First-principles data

According to DFT (PBEsol), a (001)-oriented surface of NpS (neptunium monosulfide) [Fm-3m] (slab thickness = 13.5 Å) has a net moment of 1.98 μB per atom. According to HSE06 hybrid DFT, a neutral missing I atom (V(I)) in C2HgIKN2 [Cmcm] (28-atom cell, μ_i = μ_i(pure element)) (remark: doubtful: it includes the strain energy of another functional's geometry) has a defect formation energy of 2.96 eV. According to MS-PBEl, TaTi8 (110) [I4/mmm] (slab thickness = 12.2 Å) has a density of states within about 0.2 eV of the Fermi level of 1.904 states/eV per atom. At the DFT (PBEsol) level, the (110) surface of Y5RuCu4 [P4/mmm] (9.6 Å film) shows a work function of 3.40 eV. According to DFT (PBEsol), a neutral missing Y atom (V(Y)) (14-fold site) in SbY3 [P1] (32-atom simulation cell, Y-rich chemical potentials) has a defect formation energy of 2.21 eV. At the OFR2 level, Cd at a substitutional site (Cd(Mn)) (site 3 of 4) in Mn (manganese metal) [I-43m] (site fraction 1/29) (remark: doubtful: it includes the strain energy of another functional's geometry) shows a substitution energy of 2.77 eV. At the PET-MAD-S 1.6 (machine-learned potential) level, a neutral missing P atom (V(P)) in Cu3FrNa2P2 [R-3m] (32-atom cell, μ_i = μ_i(pure element)) shows a defect formation energy of 2.81 eV. At the HSE06 hybrid DFT level, CoGeTi (10-10) [P63mc] (slab thickness = 6.9 Å) shows a density of states within about 0.2 eV of the Fermi level of 0.601 states/eV per atom. At the DFT (PBEsol) level, the (11-20) surface of CrN2 [P-6m2] (6.7 Å film) shows a computed band gap of 0.00 eV. According to PET-OMAD-S (machine-learned potential), AuCaGeY [F-43m] (remark: without LO-TO splitting) has a top optical phonon of 196 cm⁻¹. According to DFT (PBEsol), O6Ta2W [C2/m] has a volume of 11.2 Å³ per atom. At the WC level, the (11-20) surface of NiAs-type AlP [P63/mmc] (8.9 Å film) shows a density of states within about 0.4 eV of the Fermi level of 0.223 states/eV per atom. At the MACE-MPA-0 (machine-learned potential) level, Cu2MgSe2 (11-20) [R-3m] (slab thickness = 11.7 Å) shows a surface energy of 0.40 J/m². According to DFT (PBEsol), a Mo atom occupying a Ti lattice site (Mo(Ti)) (site 1 of 2) in D024 Pt3Ti (site fraction 1/8) has a density of states within about 0.4 eV of the Fermi level of 0.635 states/eV per atom. At the HSE06 hybrid DFT level, AgTi2 (101) [I4/mmm] (slab thickness = 11.3 Å) shows a work function of 3.27 eV. At the DFT (PBEsol) level, GaGdNi [P-62m] shows a net moment of 2.37 μB per atom. According to HSE06 hybrid DFT, Se substituting for O in KNaZnO2 [C2/c] (25% Se) has a computed widest gap near the Fermi level of 2.888 eV and a computed gap between filled and empty levels of 2.888 eV. According to DFT (PBEsol), a P atom occupying a Si lattice site (P(Si)) in C4SiTaZr2 [P3m1] (site fraction 1/4) has a substitution energy of 1.27 eV. According to r2SCAN meta-GGA, MnRu2Ta3 (110) [P4/mmm] (slab thickness = 4.3 Å) has a mean distance to the nearest neighbour of 2.527 Å, a distance between the film's outermost nuclei of 2.166 Å and a shortest distance between two atoms of 2.458 Å. At the r2SCAN meta-GGA level, Cr2Hf2N5Ti [R-3m] shows a density of states within about 0.4 eV of the Fermi level of 0.285 states/eV per atom, a spin polarisation near the Fermi level of -0.80 % and a largest spin moment on one atom of 2.520 μB. According to r2SCAN+D3(BJ), HfPtS12Zr4 [C2/m] (remark: doubtful) has a hole mass (harmonic mean over directions) of 0.955 m_e. According to MVS, an As atom occupying an O lattice site (As(O)) in ZnO (zinc(II) oxide) [F-43m] (site fraction 1/16) has a net spin moment of the cell of 1 μB and a largest spin moment on one atom of 0.267 μB. According to r2SCAN meta-GGA, CaF6W (001) [Fm-3m] (slab thickness = 12.6 Å) has a surface energy of 0.27 J/m². According to HISS+SOC, marrite (AgAsPbS3) has a computed band gap of 2.09 eV.